Simulation summary

At the PBEsol ΔSCF on r2SCAN+rVV10 geometries level, an O atom (bonded to Si and Ti of the surface) of reacted SO2 (split into 2 × O (on Si and Ti) and S (on Si and Ti)) on clean C54 TiSi2(001) surface (adsorbate coverage of 0.64 per nm²) (remark: its lab check passed, but had no case like this; the thin slab distorts; the surface is metastable, as it has a lower form; other products may be lower) shows a core-level O 1s binding energy (from the Fermi level, calibrated to one measured line) of 530.10 eV. According to LC-ωPBE-D3(BJ)/SMD//B3LYP-D4, the aqueous cleavage of the Si-N bond of Si(NH2)(OH)2-NHSiH3 (a cluster model of silicon nitride) by HF with HCl (3 further explicit waters, etchant at 1 mol/L, its parts already together, associative path) (remark: this method missed its lab check; probably overstates the barrier, as another protonated group would leave first; rough, as its top isn't a saddle; ωB97M-V's Si-N barriers are far below those from measured etch rates) has a Gibbs energy barrier at 25 °C (largest rise from the reactants or any minimum reached first) of 26.6 kJ/mol and a log10 of the Eyring rate per bond in s⁻¹ (25 °C, 1 mol/L of preassociated etchant) of 8.1. According to hybrid DFT (HSE06), the arsenic vacancy with 2 added fluorine atoms near the interface of Al2O3 on Ga-terminated GaAs(001) (distance into GaAs from interface 1: 1.7 Å (upper cation-terminated (001) face of GaAs, Al2O3 overlayer)) (remark: one site in one model; this method missed its lab check) has a transition level above valence band of GaAs (+1/-1) of 0.81 eV. According to DFT (r2SCAN), zinc interstitial in amorphous ZrB2 (atom relaxed after insertion at the largest voids, unweighted mean over sites) (remark: a learned potential made the glass) has a Bader charge of Zn (at the easiest hop's saddle) of -0.17 e, a Bader volume of Zn (at the easiest hop's saddle) of 14.4 Å³, a magnetic moment of Zn (at the easiest hop's saddle) of 0 μB and a distance from Zn to its nearest atom (at the easiest hop's saddle) of 2.05 Å. According to r2SCAN on HSE06 geometries, Rh on Zr's site in monoclinic ZrO2 [P21/c] (charge -2, spin 1/2, about C1 symmetry, nucleus: O with 3 Zr at 2.11 to 2.23 Å and 1 Rh at 2.19 Å, 2.19 Å from the atom with the most spin) (remark: this charge is never the stable one) has a quadrupole coupling eQVzz/h of ¹⁷O of -2.52 MHz and a net spin on the atom (in its Voronoi cell) of 0.014 electrons. At the RPBE on r2SCAN geometries level, vanadium impurity atoms dissolved in cubic W [No. 223] (remark: the same calculation in r2SCAN missed its lab check on differences between solutes) shows an equilibrium activation energy of diffusion by vacancies, from its most stable site of 6.18 eV. At the PBEsol ΔSCF on r2SCAN geometries level, a defect pair of Ga on the Si site and interstitial C (Ga(Si)–C(i)) in 4H-SiC (4H polytype, charge -1, on the Si site with 4 C at 1.88 to 1.89 Å and the C site with 4 Si at 1.88 to 1.90 Å, atom: Si with 5 C at 1.86 to 1.94 Å, 1.9 Å from the defect) (remark: such values missed their lab check; the frozen core may make Si's shifts 10 to 20% too large) shows a core-level Si 2p binding-energy shift (relative to the same site in the perfect crystal) of -0.63 eV and a core-level Si 2p binding-energy shift (relative to the mean over Si's sites in the perfect crystal) of -0.61 eV. At the rev-vdW-DF2 level, solid Cr(C10H10)(CO)3 (C10H10 has SMILES CC1=Cc2ccccc2C1) (molecular crystal structure, sp. gr. P212121, primitive cell containing 4 f.u.) (remark: this method missed its lab check on differences between like compounds; this functional's sublimation energies depend on the pseudopotentials) shows a static sublimation energy (no vibrations) of 119.1 kJ/mol, a sublimation enthalpy at 298 K of 113.5 kJ/mol, an energy to separate the crystal into unrelaxed molecules of 124.1 kJ/mol and an energy change of a free molecule on relaxing from its shape in the crystal of -5.0 kJ/mol. According to DFT (r2SCAN), an O atom (bonded to 3 Ga; 2.92 Å from the defect) at interstitial H (charge +1; as a hydroxyl; nearest metals Ga at 2.4 Å, Ga at 2.4 Å, Ga at 2.6 Å, Ga at 2.7 Å and Ga at 3.4 Å) in amorphous form of Ga2O3 (remark: not checked against measurements; a learned potential made the glass; without the cell's charged background, about 0.2 eV higher per unit of positive charge; with the core hole its sign may differ) has an initial-state O 1s binding-energy shift (relative to its element's mean in the defect-free film) of 0.51 eV and an initial-state O 1s binding-energy shift (relative to the same atom without the defect) of 0.02 eV. According to r2SCAN+rVV10, the reaction N-SiBr3* + NH3 → N-SiBr2(NH2)* + HBr (co-reactant's ligand exchange; following N-H* + SiBr4 → N-SiBr3* + HBr; the grafted Si is bonded to one NH of the surface) on β-Si3N4(0001) terminated with 6.0 NH2 and 6.0 NH groups per nm² (1.50 nm² surface cell) has a highest occupied level of the slab (before the step, relative to vacuum) of -4.89 eV, a lowest unoccupied level of the slab (before the step, relative to vacuum) of -1.62 eV, a highest occupied level of the slab (after the step, with any gaseous product gone, relative to vacuum) of -4.85 eV and a lowest unoccupied level of the slab (after the step, with any gaseous product gone, relative to vacuum) of -0.98 eV. At the PBE0-D3(BJ)//ωB97X-D3(BJ) level, the gas-phase dissociative electron attachment e⁻ + Mg(EtCp)(NH2) → Mg(EtCp) + NH2⁻ (remark: not checked against measurements) shows a thermochemical threshold energy at 0 K of 2.85 eV. According to DFT (r2SCAN), titanium interstitial in amorphous Al3O3N (averaged over cells with only the lowest-energy site of each counted) (remark: not checked against measurements; a learned potential made the glass) has a transition level above valence band (+4/+3) of 1.66 eV and a transition level above valence band (+3/+2) of 1.93 eV. According to rev-vdW-DF2, gaseous V2F10 in the saturated vapor over solid VF5 (chain structure, space group Pnma, 8 formula units per primitive cell) (remark: this method missed its lab check on differences between like compounds; melting and decomposition are ignored; this functional's sublimation energies depend on the pseudopotentials) has a mole fraction (at the temperature where the vapor pressure is 1 Torr) of 2.1e-06. According to DFT (r2SCAN), an O atom (bonded to 1 Ga and 2 Zn; 3.38 Å from the defect) at an O vacancy (charge +2; the missing O was bonded to 2 Ga and 2 Zn; nearest metals Ga at 2.2 Å, Zn at 2.4 Å, Zn at 2.5 Å, Ga at 2.6 Å and Ga at 3.2 Å) in amorphous oxide of Ga and Zn in the atomic ratio 1:1 (remark: not checked against measurements; a learned potential made the glass; without the cell's charged background, about 0.2 eV higher per unit of positive charge; with the core hole its sign may differ) has an initial-state O 1s binding-energy shift (relative to its element's mean in the defect-free film) of -0.28 eV and an initial-state O 1s binding-energy shift (relative to the same atom without the defect) of 0.00 eV. According to rev-vdW-DF2, the Ni_n cluster (n = 6) on a clean wurtzite ZnO(10-10) slab (lowest-energy geometry found, no chemical reaction with the support) (remark: the same calculation in r2SCAN+rVV10 missed its lab check; rests on an intact structure that is metastable against reacting with the surface) has an energy to split into adsorbed clusters of 3 and 3 atoms of 1.14 eV. At the ωB97M-V/C-PCM//B3LYP-D4 level, aqueous Si-O bond scission in Si(CH3)2(OH)-OSi(OH)3 (low-k OSG cluster model) by 2 HF (3 extra explicit H2O, [preassociated etchant] = 1 M, associative mechanism) (remark: this method missed its lab check) shows a Gibbs energy barrier at 25 °C (largest rise from the reactants or any minimum reached first) of 69.7 kJ/mol and a log10 of the Eyring rate per bond in s⁻¹ (25 °C, 1 mol/L of preassociated etchant) of 0.6. At the r2SCAN+rVV10//rev-vdW-DF2 level, *CH2CHCH2O → *CH2CHCH2 + *O over Ni(111) (remark: not checked against measurements) shows a reaction energy (each species adsorbed separately) of -0.59 eV. According to binary-encounter-Bethe (BEB) theory on G0W0 levels//ωB97X-D3(BJ), gaseous CrCp(CO)(NO) (name: carbonyl(cyclopentadienyl)(nitrosyl)chromium) (remark: not checked against measurements; spin-contaminated) has a total electron-impact ionization cross section at 8 eV of 0.0620 Å², a total electron-impact ionization cross section at 10 eV of 0.738 Å², a total electron-impact ionization cross section at 12 eV of 1.82 Å², a total electron-impact ionization cross section at 15 eV of 3.64 Å², a total electron-impact ionization cross section at 20 eV of 7.81 Å² and a total electron-impact ionization cross section at 30 eV of 14.5 Å². According to HSE06 on r2SCAN geometries, cubic SrF2 [No. 225] (fluorite structure, uniaxial tension along [110], all other stress components relaxed) (remark: past the first instability in r2SCAN; on a coarse k-mesh that may miss the band edges) has a band gap (at r2SCAN's highest stress) of 7.85 eV. According to r2SCAN on r2SCAN+rVV10 geometries, a surface Rh atom (bonded to 9 Rh, and to N and Hf of the adsorbate; 0.3 Å above the adsorbate-free surface's top heavy atom; one of 2 alike) beside intact adsorbed HfCp(NMe2)3 on pristine Rh(111) (adsorbate coverage of 1.01 per nm²) (remark: partly dissociated, with a bond stretched by over 18%) has a Bader charge of Rh (ground state) of -0.04 e and a Bader charge of Rh (with the core hole, counting its charge) of -0.13 e. At the r2SCAN+rVV10 level, the reaction Si-O + H2S → Si-SH + H-O of one molecule with one Si-O bond in carbon-bridged OSG (SiCOH) with bridging CH2:O = 1:3 (model Si32C16O48H32) (initial adsorbate-free structure, one representative bond, r = 1.63 Å, attacked atom Si (neighbors O ×4), leaving atom O (neighbors Si ×2, bond angle 144°)) (remark: the glass is a bond-switching model) shows a Bader charge of the attacked Si of 3.28 e and a Bader charge of the leaving O of -1.64 e. According to r2SCAN+rVV10//rev-vdW-DF2, the reaction CO* → C* + O* on Mo(110) precovered with 6.2 Br per nm² (1.12 nm² cell) (remark: not checked against measurements) has a reaction energy (each species adsorbed separately) of -1.68 eV. According to DFT-PBEsol, a 4-atom iridium cluster supported on hydroxylated α-Al2O3(0001) bearing 15.3 bridging OH per square nanometre (lowest-energy geometry found, no chemical reaction with the support) (remark: the same calculation in r2SCAN+rVV10 missed its lab check; the intact adatom is only metastable) has a binding energy per atom against isolated adatoms (positive if bound) of 3.00 eV and an energy to detach one atom as an isolated adatom of 4.67 eV. At the HSE06 ΔSCF on r2SCAN+rVV10 geometries level, a C atom (in C2H5Zn; bonded to 3 H and C) of reacted ZnEt2 (split into C2H5Zn (on Ge) and C2H5 (on Si)) on bare Si0.5Ge0.5(100), with buckled dimers (p(2×2)) (coverage 0.82 per nm²) (remark: its lab check passed, but had no case like this; one random arrangement of the alloy; other products may be lower) shows a core-level C 1s binding energy (from the vacuum level of the adsorbate-free surface, calibrated to one measured line) of 289.43 eV. At the HSE06 on r2SCAN+rVV10 geometries level, HfO2 (polar orthorhombic, No. 29) doped with Al and Nb on 6.25% and 6.25% of the cation sites respectively (0% biaxially strained (001) film, disorder represented by a single Hf28Al2Nb2O64 SQS, concerted polarization flip along the tetragonal pathway) (remark: the tetragonal structure is distorted) shows a calculated band gap (at the transition state) of 4.84 eV. At the LAK on r2SCAN geometries level, a Ga atom (bonded to 4 O; 3.62 Å from the defect) at an O vacancy (charge +2; the missing O was bonded to 4 Zn; nearest metals Zn at 1.9 Å, Zn at 2.1 Å, Zn at 2.4 Å, Zn at 3.0 Å and Zn at 3.3 Å) in amorphous Ga-Zn oxide (Ga:Zn = 1:2) (remark: such values missed their lab check; a learned potential made the glass) shows a quadrupole coupling C_Q of ⁷¹Ga of 18.6 MHz. At the BEEF-vdW on rev-vdW-DF2 geometries level, an ordered monolayer of the amine C6H7N (R-NH2 → RNH2*, R = phenyl) on pristine Pd(111) (Γ = 3.81 molecules nm⁻², 2/cell) (remark: not checked against measurements; r2SCAN+rVV10's magnetism here may be an artefact) shows a reaction energy per molecule (from the uncoated surface and the gas, negative if favourable) of -0.63 eV and a work function of the uncoated surface of 5.47 eV. At the DD-PBE0 on HSE06 geometries level, a defect pair of Sc on the Ga site and a N-site vacancy (ScGa–VN) in wurtzite GaN (charge +2, spin 1/2, about Cs symmetry, nucleus: Ga with 4 N at 1.92 to 1.98 Å, 6.35 Å from the atom with the most spin, mean of 2 alike) shows a quadrupole coupling eQVzz/h of ⁶⁹Ga of 13.3 MHz and a net spin on the atom (in its Voronoi cell) of 0.003 electrons. According to r2SCAN+rVV10, the band of the bend of CH bonded to two C and Ru (mixed with the C-C stretch of CH bonded to two C and Ru; the 3rd highest in wavenumber of 6 such; 2 modes per cell) at the reacting site before the step O-Ru(C5H5)(CO)2* + H2O → O-Ru(OH)(CO)2* + CpH (earlier: RuCpEt(CO)2 binds at O-H and loses Et as C2H6) on hydroxylated (101) face of α-cristobalite SiO2 with 4.9 OH nm⁻² present as single silanols (1.6 nm² supercell) (remark: not checked against measurements) has an infrared intensity (per cell, field normal to the surface) of 4.3 km/mol. According to G0W0@ωB97X-D3(BJ)//ωB97X-D3(BJ), gaseous SiMe2(SH) (name: dimethyl(sulfanyl)silicon) (remark: not checked against measurements) has a binding energy of occupied level 1 (counted from the highest, with levels of like energy grouped) of 7.7 eV, a binding energy of occupied level 2 (counted from the highest, with levels of like energy grouped) of 9.8 eV, a binding energy of occupied level 3 (counted from the highest, with levels of like energy grouped) of 10.2 eV, a binding energy of occupied level 4 (counted from the highest, with levels of like energy grouped) of 11.1 eV, a binding energy of occupied level 5 (counted from the highest, with levels of like energy grouped) of 11.5 eV and a binding energy of occupied level 6 (counted from the highest, with levels of like energy grouped) of 11.5 eV. At the r2SCAN+rVV10 level, SiBr4(ads) on bare cubic-phase TaN(100), distorted (coverage 0.65 × 10¹⁴ cm⁻², molecular state) (remark: this method missed its lab check; partly dissociated, with a bond stretched by over 18%; the thin slab distorts; the surface is metastable, as it has a lower form; at best metastable, as a reacted form is lower in r2SCAN+rVV10) shows an adsorption energy (negative if bound) of -4.74 eV. At the HSE06 on r2SCAN geometries level, Zn2SnO4 (P4122) with Ta on 25% of the Sn sites (3.1×10²¹ cm⁻³) (periodic array of neutral dopants, at the undoped r2SCAN lattice, no spin-orbit coupling) (remark: this method missed its lab check) shows an optical effective mass along c (undoped host with as many electrons in rigid bands) of 0.556 m_e and an optical effective mass perpendicular to c (undoped host with as many electrons in rigid bands) of 0.573 m_e.